DFT results

We ran DFT (PBE) on a neutral Sc vacancy (site 2 of 2) in LaGaSc2O6 [R3] (40-atom simulation cell) and found that its total spin moment m_s of the cell is 3 μB and its maximum local spin moment is 0.303 μB.
We ran r2SCAN+rVV10 on substitutional Ga on the Mn site in Ba2MnO3 [C2/c] (site fraction 1/4) (remark: not the ground state) and found that its total spin moment m_s of the cell is 14 μB and its maximum local spin moment is 3.787 μB.